Calculated properties

| Formula | Symmetry | System | Method | Remark | Result | experiment |
|---|---|---|---|---|---|---|
| Ti2Sn6Ge2O5 | P2_1 | - | r²SCAN | - | density 5.21 g/cm³; energy above competing phases 118 meV/atom; cohesive energy 4.79 eV/atom; states at Fermi level 0.02 per eV per atom | - |
| Cs5SnSbP2 | Pnma | - | r²SCAN+rVV10 | - | shear modulus 7 GPa; Young's modulus 19 GPa | - |
| WMo2O6 | P-31m | - | r²SCAN+U | - | calculated height of the onset of absorption above the band gap 0.16 eV; birefringence at 589 nm 0.023; refractive index at 589 nm 4.12 | - |
| GeSb4SiO7(BO3)2 | P1 | (1-10) face | r²SCAN | may be polar | surface energy 0.54 J/m2 | - |
| TiTaIrPtSi2 | Pmm2 | - | GGA-PBEsol | - | calculated least direct gap 1.00 eV | - |
| cesium metatantalate | Pbcm | - | PBE0 | - | volume 21.7 Å³/atom | - |
| Ti6NbCN6 | R3m | - | r²SCAN | - | density 5.79 g/cm³; energy above competing phases 29 meV/atom; cohesive energy 6.79 eV/atom; states at Fermi level 0.41 per eV per atom | - |
| monoclinic CuNb2O6 | P21/c | - | r²SCAN+U with the gap of HSE06, with independent particles | - | film's extinction coefficient k at 365 nm 0.00; film's refractive index n at 365 nm 2.46 | - |
| Co3Pt4O8Cl6 | P-3 | - | r²SCAN+U+rVV10 | the magnetic order is undecided | magnetic moment 0.43 μB/atom | - |
| Na3Li2CaNbNiAs4 | P1 | - | r²SCAN+rVV10 | - | magnetic moment 0.00 μB/atom | - |
| Nb3Sb2Te5 | I-43m | - | r²SCAN+rVV10 | - | shear modulus 73 GPa; Young's modulus 176 GPa | - |
| MgCu5Cd4 | P4/m | (121) face | r²SCAN | - | surface energy 1.02 J/m2 | - |
| YRuO4 | P2_1/c | - | r²SCAN | - | largest atomic moment 1.37 μB; magnetisation 0.00 T; lead of parallel spins over the best other order -152 meV per magnetic atom | - |
| Ba2NiO3 | Immm | - | r²SCAN+U | - | density 6.11 g/cm³; energy above competing phases 43 meV/atom | - |
| tricadmium tellurate | R-3 | (11-20) face | r²SCAN | - | surface energy 0.94 J/m2 | - |
| CsZr4O4(AsO4)3 | P-42m | (210) face | r²SCAN | may be polar | surface energy 0.87 J/m2 | - |
| HgCd4Te5 | R3m | - | an independent-particle absorption spectrum (r²SCAN, shifted to HSE06+D3's gap) | - | calculated height of the onset of absorption above the band gap 0.05 eV | - |
| half-Heusler LuNiSb | F-43m | carriers: holes | a model fitted to full electron-phonon transport (PBEsol, on bands fitted to HSE06's, with spin-orbit coupling) | - | best power factor with holes, as a mean over directions, by a model fitted to full matrix elements 49 μW/(cm K²) | - |
| MgAlRhO4 | Imma | - | r²SCAN | - | formation energy -2.35 eV/atom | - |
| GeSi4O2S4 | I-4m2 | - | r²SCAN | - | bulk modulus 42 GPa | - |
| MoTc4Si3 | C2/m | (10-1) surface | r²SCAN | - | work function 4.77 eV | - |
| In4AsSe | P-3m1 | spin-orbit: if heavy | r²SCAN | - | phonon-limited resistivity at 300 K along the best direction in r2SCAN, with any correction for spin-orbit coupling 23.06 μΩ cm; ratio of the highest to the lowest resistivity by direction in r2SCAN, with any correction for spin-orbit coupling 1.68; phonon-limited resistivity at 77 K by Ziman's formula in r2SCAN, with any correction for spin-orbit coupling 5.48 μΩ cm; rise of the phonon-limited resistivity with temperature at 300 K in r2SCAN, with any correction for spin-orbit coupling 0.345 % per K; Drude lifetime of the electrons at 300 K in r2SCAN, with any correction for spin-orbit coupling 8.8 fs; plasma energy in r2SCAN, with any correction for spin-orbit coupling 4.58 eV | - |
| Zn2CoMn9N12 | P-3m1 | - | r²SCAN | - | volume 9.1 Å³/atom | - |
| CuPtO2 | Pmmm | - | r²SCAN+U | - | formation energy -0.66 eV/atom | - |
| MoSiC2 | R3m | - | HSE06 | - | calculated least direct gap 1.04 eV | - |
| Y8Pt8O27 | C2 | (11-1) face | r²SCAN | may be polar | surface energy 1.68 J/m2 | - |
| Bi2Ti2O7 | P21 | - | r²SCAN+U | - | bulk modulus 92 GPa | - |
| Cs4CdBi2 | R-3m | temperature: 300 | HSE06 | - | lattice thermal conductivity in its best direction at 300 K by the Boltzmann equation in HSE06 0.42 W/(m K); mean lattice thermal conductivity with one isotope of each element at 300 K by the Boltzmann equation in HSE06 0.38 W/(m K); share of the heat-carrying phonons' scattering that is by four-phonon collisions at 300 K by the Boltzmann equation in HSE06 15.7 %; free path beyond which half of the heat is carried at 300 K by the Boltzmann equation in HSE06 9.9 nm; lattice thermal conductivity along a at 300 K by the Boltzmann equation in HSE06 0.42 W/(m K); lattice thermal conductivity along b at 300 K by the Boltzmann equation in HSE06 0.42 W/(m K) | - |
| CoBO3 | Pbca | - | HSE06 | - | calculated least direct gap 3.75 eV | - |
| monoclinic zinc diarsenide | - | - | HSE06 | - | calculated least direct gap 0.92 eV | band gap = 0.92 eV |
| YTe2Se | Cmcm | - | vdW-DF3-opt2 | - | density 6.35 g/cm³; energy above competing phases 24 meV/atom; states at Fermi level 0.17 per eV per atom | - |
| KNa3Ta4Si8O28 | P1 | (100) face | r²SCAN | - | surface energy 1.16 J/m2 | - |